Computed values

the gas-phase reaction TaMe5 + NH3 → TaMe4(NH2) + CH4 by transition-state theory on r2SCAN-D4//PBE0-D3(BJ) (remark: not checked against measurements; the barrier from the reactants' complex may be much higher) => log10 of the pseudo-first-order rate constant in s⁻¹ at 100 Pa of co-reactant and 200 °C -1.8, log10 of the pseudo-first-order rate constant in s⁻¹ at 100 Pa of co-reactant and 300 °C -1.2, log10 of the pseudo-first-order rate constant in s⁻¹ at 100 Pa of co-reactant and 400 °C -0.7
gas-phase reaction Ga(iPr-amd)3 + H2O → Ga(OH)(iPr-amd)2 + HiPr-amd, iPr-amd: N,N'-diisopropylacetamidinato by transition-state theory on ωB97M(2)//PBE0-D3(BJ) (remark: not checked against measurements; the barrier from the reactants' complex may be much higher) => log10 of the pseudo-first-order rate constant in s⁻¹ at 100 Pa of co-reactant and 200 °C -2.0, log10 of the pseudo-first-order rate constant in s⁻¹ at 100 Pa of co-reactant and 300 °C -1.3, log10 of the pseudo-first-order rate constant in s⁻¹ at 100 Pa of co-reactant and 400 °C -0.8